DFT results

Calculations on glassy (SiO₂)₀.₄₆₅(HfO₂)₀.₃₇₂(Ta₂O₅)₀.₁₆₃ with r2SCAN+rVV10 (remark: a learned potential made the glass) yield a mass density of 5.830 g/cm³, an elastic modulus of 86.342 GPa, an average number of nearest neighbors per cation of 5.032, an avg. bond length of 1.891 Å and a ΔE_form of -3.183 eV atom⁻¹.

Calculations on glassy O₅₇.₁₄Zn₂₈.₅₇Sn₁₄.₂₉ with r2SCAN+rVV10 (remark: a learned potential made the glass) yield a mass density of 6.05 g/cm³.

With r2SCAN+rVV10, we obtain for glassy Ge₁₅As₂₇Te₁₅Se₄₃ (at.%) (remark: a learned potential made the glass) a mass density of 4.57 g/cm³.

Calculations on melt-quenched amorphous Co₇₅Fe₁₁B₁₄ (at.%) with r²SCAN (remark: a learned potential made the glass) yield a mass density of 8.385 g/cm³, an average number of nearest neighbors per atom of 12.34, an avg. bond length of 2.444 Å and a ΔE_form of 0.048 eV atom⁻¹.

With r2SCAN+rVV10, we obtain for glassy (SiO₂)₀.₈₆₄(Na₂O)₀.₁₃₆ (remark: a learned potential made the glass; the cells have voids) a mass density of 2.32 g/cm³.

Calculations on melt-quenched amorphous Ni₅₂Ir₃₉Ta₉ (at.%) with r²SCAN (remark: a learned potential made the glass; some cells are partly ordered) yield a mass density of 15.7 g/cm³.

With r2SCAN+rVV10, we obtain for glassy Ag₂₅Te₆₆Se₉ (at.%) (remark: a learned potential made the glass) a mass density of 6.64 g/cm³.

With r2SCAN+rVV10, we obtain for amorphous Si84Ge16 oxide (remark: a learned potential made the glass) a mass density of 2.549 g/cm³, an elastic modulus of 63.563 GPa, an average number of nearest neighbors per cation of 4.020, an avg. bond length of 1.643 Å and a ΔE_form of -2.757 eV atom⁻¹.

Calculations on melt-quenched amorphous Fe₇₃Nb₁₀B₁₇ (at.%) with r²SCAN (remark: a learned potential made the glass) yield a mass density of 7.562 g/cm³, an average number of nearest neighbors per atom of 12.295, an avg. bond length of 2.531 Å and a ΔE_form of 0.039 eV atom⁻¹.

Calculations on glassy (Al₂O₃)₀.₅₆₆(B₂O₃)₀.₂₀₄(SiO₂)₀.₂₃ with r2SCAN+rVV10 (remark: a learned potential made the glass) yield a mass density of 2.776 g/cm³, an elastic modulus of 117.751 GPa, an average number of nearest neighbors per cation of 4.167, an avg. bond length of 1.708 Å and a ΔE_form of -3.005 eV atom⁻¹.

With a learned potential, we obtain for glassy Si₀.₈Al₀.₂O₁.₁₁₄N₀.₅₂₄ a mass density of 2.622 g/cm³, a total atomic number density of 78.539 atoms/nm³ and a coordination number averaged over all cations of 4.019.

With r²SCAN, we obtain for melt-quenched amorphous Fe₇₇B₂₃ (at.%) (remark: a learned potential made the glass) a mass density of 7.30 g/cm³.

With a learned potential, we obtain for amorphous Ge32Sb20S48 a mass density of 3.905 g/cm³, a total atomic number density of 37.342 atoms/nm³ and an average number of nearest neighbors per atom of 2.856.

Calculations on glassy (TiO₂)₀.₅₉(SiO₂)₀.₄₁ with r2SCAN+rVV10 (remark: a learned potential made the glass) yield a mass density of 3.016 g/cm³, an elastic modulus of 77.321 GPa, an average number of nearest neighbors per cation of 4.631, an avg. bond length of 1.788 Å and a ΔE_form of -3.126 eV atom⁻¹.

With r2SCAN+rVV10, we obtain for glassy Ag₇Ge₂₆Te₄₃Se₂₄ (at.%) (remark: a learned potential made the glass) a mass density of 5.43 g/cm³.

With r2SCAN+rVV10, we obtain for glassy 38.7Si₃N₄·61.3AlN (remark: a learned potential made the glass) a mass density of 3.07 g/cm³.